First-principles data

We ran r²SCAN ΔSCF on r²SCAN+rVV10 geometries on a surface Al atom (bonded to 4 O, and to Si of the adsorbate; 1.6 Å below the adsorbate-free surface's top heavy atom) beside reacted SiCl2 (turned into Cl2HOSi (with OH from the slab, on Al)) on amorphous Al2O3 with 7.2 OH groups/nm² (coverage 0.90 per nm²) (remark: its lab check passed, but had no case like this; one small patch, and a learned potential made the glass; the surface is metastable, as it has a lower form; other products may be lower) and found that its Al 2p3/2 BE shift from the substrate signal is -0.25 eV, its Al 2p3/2 BE shift from the substrate line (initial-state part only) is -0.04 eV and its relaxation contribution to the Al 2p3/2 chemical shift with respect to the substrate peak is -0.21 eV.